With r²SCAN, we obtain for Fe3GaAl2 in C2/m a density of 6.30 g/cm³, a cohesive energy of 4.21 eV/atom and a states at Fermi level of 0.21 per eV per atom.

Calculations on rhombohedral InAl3O6 (indium aluminum oxide) in R32 with r²SCAN yield a volume of 10 Å³ per atom.

With r²SCAN, we obtain for Zn2BeWN4 in I-4 a computed band gap of 2.7 eV.

Calculations on cubic SrFe6WO13 (strontium iron tungsten oxide) in Fm-3 with r²SCAN+U yield a volume of 12 Å³ per atom.

Calculations on the (111) face of orthorhombic Ba2MgSe4 (barium magnesium selenide) in C222 with r²SCAN+rVV10 yield a surface energy of 0.4 J/m².

Calculations on Na2Cd2ZrO5 in P-1 with HSE yield a volume of 13 Å³ per atom.

With r²SCAN+DMFT at 600 K, we obtain for tetragonal LiYVO4 (lithium yttrium vanadium oxide) in P-42_1m (double counting: following, kelvin: 600) a magnetic ions' share of the states at the poorer edge of the gap by DMFT, taken as 0 if there is no gap or a wide band sets it of 83 %.

With r²SCAN, we obtain for rhombohedral HfTi8PbSi2C6 in R3m a volume of 13 Å³ per atom.

With r²SCAN, we obtain for tetragonal Sr4Ti3VN8 (strontium titanium vanadium nitride) in P4mm a computed band gap of 0.7 eV.

With r²SCAN, we obtain for CaMg2Te3 in Imm2 (no spin) a density of 3.80 g/cm³ and a cohesive energy of 3.23 eV/atom.

Calculations on trigonal Na2FeAlMo2O10 in P3m1 with r²SCAN+U yield a volume of 13 Å³ per atom.

Calculations on rock-salt LaBi with the learned potential PET-MAD, at its own relaxed structure and not DFT's yield a volume in a learned potential, at its own relaxed structure of 36.84 Å³ per atom, a formation energy in a learned potential, at its own relaxed structures of -1.281 eV per atom and an energy above rivals in a learned potential, at its own relaxed structures of -195 meV per atom. When LaBi (Fm-3m) is measured, the formation enthalpy is -53 kcal/mol (NaCl type).